r2SCAN run on SrTb2O4 (Pnma) finished: electron effective mass m* = 0.80 m₀
r²SCAN+rVV10 run on Ba2Au2Bi (Immm) finished: shortest Au–Au distance = 2.79 Å, closest Au–Bi contact distance = 3.21 Å, closest Ba–Au contact distance = 3.31 Å
r²SCAN+U+rVV10 run on Rb2Cu2MnCl6 (C2/m) finished: magnitude of CQ(Cu) = 63.6 MHz, highest pure quadrupole resonance frequency of copper = 31.8 MHz, electric field gradient Vzz at Mn = 1.49 ×10²¹ V/m², ηQ(Mn) = 0.28, magnitude of CQ(Mn) = 11.9 MHz, highest pure quadrupole resonance frequency of manganese = 3.50 MHz
r²SCAN+rVV10 run on KPb2Cl6 (P4_2/mnm) finished: L* = 38, colour parameter a* = -2, color parameter b* = 3, CIELAB chroma C* = 3
r²SCAN+U run on TiTaO4 (P2_1/c) finished: closest Ta–O contact distance = 1.97 Å, closest Ti–O contact distance = 2.00 Å
r²SCAN+U shifted to the HSE06 gap run on TlFeMo2O8 (P-3m1) finished: ordinary refractive index at 589 nm = 2.09, refractive index along the c axis at 589 nm = 2.10
r²SCAN shifted to the HSE06 gap run on CaAsO2Br (P2_1/m) finished: threshold energy for direct absorption of 1 per micrometer = 5.12 eV, calculated onset energy in excess of the band gap Eg = 0.58 eV, threshold energy for direct absorption of 10 per micrometer = 5.25 eV, direct absorption coefficient at 589 nm = 0.00 per μm, ideal solar conversion efficiency of a 0.5 micron thick PV cell without phonon-assisted absorption = 0.0 %
r²SCAN+rVV10 shifted to the HSE06 gap run on NaSn3SbTe5 (R3m) finished: refractive index extrapolated to infinite wavelength = 5.31, high-frequency relative permittivity = 28.2, n(589 nm) = 5.44, optical birefringence (λ → ∞) = 0.504, birefringence Δn at 589 nm = 1.000, threshold energy for direct absorption of 1 per micrometer = 0.49 eV
HSE06 run on K3P11 (Pbcn) finished: calculated minimum direct band gap = 2.64 eV, calculated SOC-corrected band gap = 2.59 eV
r²SCAN shifted to the HSE06 gap run on Sr4Ta2O9 (P-3c1) finished: refractive index extrapolated to infinite wavelength = 1.88, high-frequency relative permittivity = 3.54, n(589 nm) = 1.91, optical birefringence (λ → ∞) = 0.052, birefringence Δn at 589 nm = 0.055, constringence = 42
r²SCAN+rVV10 shifted to the HSE06 gap run on KMgInP2 (C2/m) finished: refractive index extrapolated to infinite wavelength = 2.61, high-frequency relative permittivity = 6.79, n(589 nm) = 3.01, optical birefringence (λ → ∞) = 0.224, birefringence Δn at 589 nm = 0.436, threshold energy for direct absorption of 1 per micrometer = 1.87 eV
r2SCAN run on Ti5AuZn6 (Immm) finished: total spin magnetic moment with spin-orbit coupling = 0.98 μB per formula unit